First-principles data

## CuZnPdF6 (space group P-31c)
DFT (r2SCAN) results
valence-band hole effective mass within the ab plane: 3.2 m_0
hole effective mass along the c axis: 2.6 m_0